1. GaN:Hg (P63mc, [Hg] = 2.7×10²¹ cm⁻³, 6.25% of Ga sites), periodically doped with neutral impurities, r2SCAN cell parameters from before doping, excluding SOC: r2SCAN (remark: not checked against measurements) theoretical band gap E_g of the undoped host 2.327 eV